DFT results

- Ti substituting for Si at the Σ11 (113)[1$\bar{1}$0] symmetric tilt grain boundary in fluorite CoSi$_{2}$, 2.13 solute atoms/nm²: r2SCAN meta-GGA shortest titanium-cobalt distance 2.35 Å, shortest titanium-silicon distance 2.62 Å, extra boundary-normal displacement of the grains compared with the clean boundary (positive = expansion) 0.06 Å
- vacuum-separated HfO$_{2}$ (101) slab containing 8 cation planes and constructed from the non-centrosymmetric orthorhombic structure (space group Pca2_1), c as the polar axis, uptake of 3 H$_{2}$O per surface in a 36 Å² cell: r2SCAN+rVV10 (remark: not checked against measurements; it may have no barrier to the lower form; only metastable) bond length averaged over cation layer 7 counting inward from the face toward which the polarization points 2.128 Å, bond length averaged over cation layer 8 counting inward from the face toward which the polarization points 2.124 Å
- gas-phase electron-impact dissociative ionization BaO + e⁻ → Ba⁺ + O + 2e⁻: ωB97M-V//ωB97X-D3(BJ) (remark: not checked against measurements) 0 K thermochemical limit for the reaction 10.79 eV
- AlN, iron in an interstitial position, charge state +2: DFT (PBEsol) Fe-N bond length (3 nearest N atoms) 2.07 Å, radial force constant k$_{r}$ between Fe and each of its 3 nearest N neighbours 6.2 eV/Å², 4th to 6th shortest Fe–N interatomic distance 2.15 Å, radial spring constant between iron and the 4th to 6th closest nitrogen atoms 2.8 eV/Å², Fe-Al bond length (3 nearest Al atoms) 2.18 Å, radial force constant k$_{r}$ between Fe and each of its 3 nearest Al neighbours 11.1 eV/Å²
- bare Ru(0001), surface Ru atom (bonded to 9 Ru, and to O of the adsorbate; level with the adsorbate-free surface's top heavy atom; one of 3 alike) beside the adsorbed product of the step H2O → OH* + H* (H2O dissociates at a bond to H), coverage 0.99 per nm²: RPBE ΔSCF on r2SCAN+rVV10 geometries (remark: the product may have lower forms) E$_{B}$(Ru 3d5/2) (E$_{F}$ = 0, calibrated to one experimental line) 279.79 eV, ΔBE(Ru 3d5/2) vs. the substrate peak -0.20 eV
- substitutional P at a lattice site 4.6 Å below the stepped Ir(211) surface: r2SCAN+rVV10 on rescaled rev-vdW-DF2 geometries (remark: the same calculation in rev-vdW-DF2 missed its lab check on pure metals) substitutional impurity formation energy (μ_P set by gaseous PH$_{3}$ minus 3/2 H$_{2}$, μ_Ir by bulk solid Ir) 1.30 eV
- gaseous SiCl3(NH3), name: amminetrichlorosilicon: PBE0-D3(BJ)//ωB97X-D3(BJ) (remark: not checked against measurements) vertical ionization potential 7.91 eV, adiabatic ionisation energy 5.39 eV, EA_vert 1.14 eV, AEA (anion consists of loosely bound fragments) 2.71 eV, vertical electron detachment energy of the weakly bound anionic fragment complex 3.88 eV
- native copper oxide modeled as Cu$_{2}$O(100) with 5.6 bridging OH nm⁻², reaction O-H* + RuCp2 → O-Ru(C5H5)* + CpH (RuCp2 = bis(cyclopentadienyl)ruthenium), 1.43 nm² periodic slab, gas held at 10 Pa: transition-state theory on r2SCAN+rVV10 (remark: this method missed its lab check on sticking probabilities; with estimated vibrations) log10 of the site-normalized net reaction rate in s⁻¹ at 150 °C, with competing channels neglected -13.7, log10 of the site-normalized net reaction rate in s⁻¹ at 250 °C, with competing channels neglected -11.0, log10 of the site-normalized net reaction rate in s⁻¹ at 350 °C, with competing channels neglected -9.2, log10 of the site-normalized net reaction rate in s⁻¹ at 450 °C, with competing channels neglected -7.8
- H_i in the interfacial region of SiO$_{2}$ on Si(110), d = 7.7 Å into Si from interface 1, 2-fold Si coordination for q = +1, 1-fold for q = -1: HSE06 hybrid DFT (remark: one site in one model; a metastable level; this method missed its lab check) E$_{t}$ − E$_{v}$ (+1/0), Si 0.96 eV, E$_{C}$ − E$_{t}$ (+1/0, Si) 0.16 eV, thermodynamic transition level ε(+1/0) relative to the valence band maximum of amorphous SiO$_{2}$ 4.52 eV, E$_{c}$ − E(+1/0), amorphous SiO$_{2}$ 2.96 eV, E$_{t}$ − E$_{v}$ (0/-1), Si 0.61 eV, E$_{C}$ − E$_{t}$ (0/-1, Si) 0.52 eV
- rhombohedral LaAlO3 (space group R-3c), vacancy of La next to interstitial H, charge -2, atom: O with 1 H at 0.97 Å, 2 Al at 1.99 Å and 3 La at 2.72 to 3.13 Å, 1.0 Å from the defect: HSE06 ΔSCF on r2SCAN geometries (remark: such values missed their lab check) O 1s XPS chemical shift relative to the defect-free host 2.23 eV
- H-covered 4H-SiC(0001) with bilayer steps, apart from the reacting sites, reaction CH3Cl(g) → CH3* + Cl* (dissociative adsorption; CH3 goes to the C atom and Cl to the Si atom) at an atom of a step's edge and a top atom bonded to it (bare C and bare Si), 2.62 nm² surface cell: transition-state theory on r2SCAN+rVV10 (remark: this method missed its lab check on barriers) common logarithm of the barrier-crossing frequency per free site, in s⁻¹, from the gas at 1 Torr and 1100 °C 3.8, common logarithm of the barrier-crossing frequency per free site, in s⁻¹, from the gas at 1 Torr and 1350 °C 3.9, common logarithm of the barrier-crossing frequency per free site, in s⁻¹, from the gas at 1 Torr and 1600 °C 4.0, log10(k/s⁻¹) from the adsorbed state at 1100 °C 11.4, log10(k/s⁻¹) from the adsorbed state at 1350 °C 11.8, log10(k/s⁻¹) from the adsorbed state at 1600 °C 12.1
- bare W(110), Si atom (in ClSi; bonded to Cl, and to 4 W of the surface) of reacted SiCl4 (split into ClSi (on W) and 3 × Cl (on W)), coverage 0.88 per nm²: PBEsol ΔSCF on r2SCAN+rVV10 geometries (remark: not checked against measurements; other products may be lower) XPS chemical shift of Si 2p3/2 vs. Si bonded to 4 Cl in SiCl$_{4}$(g) (adsorbate-free surface work function added) -5.54 eV
- Mo(110) (clean surface), C atom (in C10H14CuO4; bonded to 3 H and C, and to Mo of the surface) of the adsorbed product of the step Cu(acac)2 → Cu(acac)* + acac*, surface coverage 0.89 nm⁻²: r2SCAN+rVV10 (remark: the product may have lower forms) distance from C to its nearest bonded H neighbour 1.09 Å, distance from C to its farthest bonded H neighbor 1.16 Å, C–C bond length 1.51 Å, C–Mo bond length to the surface 2.57 Å, Δz above the uppermost heavy atom of the adsorbate-free surface 2.6 Å
- O3≡Si• center with its central Si replaced by As near the polar-face 4H-SiC/SiO$_{2}$ interface, depth 4.6 Å from interface 1 into amorphous SiO$_{2}$, 4H-SiC Si face (0001): HSE06 hybrid DFT (remark: one site in one model) spin-only total magnetic moment of the supercell, charge state 0 0.00 μ_B, shortest bond distance from the As atom, to a neighbouring O, charge state 0 1.754 Å, Q(As) from IAO analysis, charge state 0 1.33 e
- WO2I2 adsorbed on Si-terminated tetragonal WSi2(112): rev-vdW-DF2 (remark: the surface itself rearranges; some starts fell apart, so it may be short-lived) minimum adsorbate–surface W–Si distance 2.55 Å, shortest bond from adsorbate W to surface W 2.82 Å, minimum adsorbate–surface I–Si distance 2.85 Å, minimum adsorbate–surface O–Si distance 1.66 Å, longest W-I bond length in the adsorbate 2.95 Å, longest W-O bond length in the adsorbate 1.99 Å
- anion fragmentation (SnH(SiH$_{3}$)⁻ → SnH + SiH$_{3}$⁻, gas phase): ωB97M-V//ωB97X-D3(BJ) (remark: not checked against measurements) 0 K dissociation energy 2.30 eV